DFT results

Within r²SCAN+rVV10//rev-vdW-DF2, the surface step Ir(acac)2* + O* → Ir(acac)* + CH3C(O)2CHC(CH3)O* on the iridium (100) surface (acac: acetylacetonate) (remark: the same calculation in rev-vdW-DF2 missed its lab check; the saddle is only one stage's, and another may be higher; the barrier may be too low, as DFT didn't follow the whole path; the barrier may be far too high, as the path may not begin at the reactant's lowest pose; DFT didn't follow the whole path; the saddle is mainly another motion than the bond's breaking) is found to have an activation barrier from the separately adsorbed reactants of 1.29 eV.